Simulation summary

(1 0 0) t-LaVO$_4$ surface, slab thickness = 7.5 Å by r²SCAN (remark: doubtful: it includes the strain energy of another functional's geometry) => γ$_{surf}$ 0.52 J m-2
(1 0 0) tetragonal Ga$_2$AlAsSb$_2$ surface (space group I$\bar{4}$m2), slab thickness = 10.7 Å by SevenNet-0 (machine-learned potential) => γ$_{surf}$ 0.03 J m-2
(0 1 0) orthorhombic Al$_3$AsSb$_2$ surface (space group Imm2), slab thickness = 19.1 Å by PBEsol => γ$_{surf}$ 0.63 J m-2
(1 0 0) orthorhombic Ru$_3$Pt surface (space group Imm2), slab thickness = 6.8 Å by PBEsol => γ$_{surf}$ 3.30 J m-2
(11$\bar{2}$0) rhombohedral Cd$_3$Zn$_2$S$_3$Se$_2$ surface (space group R3m), slab thickness = 4.1 Å by LDA (remark: doubtful: it includes the strain energy of another functional's geometry) => γ$_{surf}$ 0.50 J m-2
(0001) beta-Ge$_3$N$_4$ surface, slab thickness = 4.6 Å by PET-OMAD-S (machine-learned potential) => γ$_{surf}$ 2.17 J m-2
(0 1 0) orthorhombic Zr$_2$GaBi surface (space group Amm2), slab thickness = 7.8 Å by PBE (remark: doubtful: it includes the strain energy of another functional's geometry) => γ$_{surf}$ 1.37 J m-2
(1 0 0) orthorhombic TiNiGe$_2$ surface (space group Pmn2$_1$), slab thickness = 9.7 Å by PBEsol => γ$_{surf}$ 1.29 J m-2
(1 1 0) CsCl-type LiPb surface, slab thickness = 12.6 Å by PET-OMat-S (machine-learned potential) => γ$_{surf}$ 0.44 J m-2
(0001) beta-Si$_3$N$_4$ surface (space group P6$_3$/m), slab thickness = 5.9 Å by LDA (remark: doubtful: it includes the strain energy of another functional's geometry) => γ$_{surf}$ 2.94 J m-2; vs observed: Si3N4 (phase not stated): mean surface energy = 1.8 J/m² (powder, clean, not oxidised)
(11$\bar{2}$0) rhombohedral BeCdSSe surface (space group R3m), slab thickness = 7.7 Å by PBE (remark: doubtful: it includes the strain energy of another functional's geometry) => γ$_{surf}$ 0.26 J m-2
(1 1 1) face-centered cubic Ru surface, slab thickness = 4.4 Å by PBE => γ$_{surf}$ 2.24 J m-2
(0 1 0) orthorhombic LaSbO$_4$ surface (space group Pbcn), slab thickness = 19.4 Å by PBE (remark: doubtful: it includes the strain energy of another functional's geometry) => γ$_{surf}$ 0.92 J m-2
TaNbFe4Al2 (space group R-3m), (11-20) surface, 6.3 Å film by PBE (remark: doubtful) => γ$_{surf}$ 2.71 J m-2
(1 1 0) cubic AuPdZn$_2$ surface (space group Fm$\bar{3}$m), slab thickness = 6.6 Å by PET-OMat-S (machine-learned potential) => γ$_{surf}$ 0.83 J m-2
(11$\bar{2}$0) trigonal InGaAlAs$_3$ surface (space group P3m1), slab thickness = 4.1 Å by PET-OMat-S (machine-learned potential) => γ$_{surf}$ 0.44 J m-2